First-principles data

Task: estimate the PBEsol result for monoclinic In3GaO6 in Pm, monoclinic.
Answer: average distance between In and its 5 nearest neighbours 2.169 Å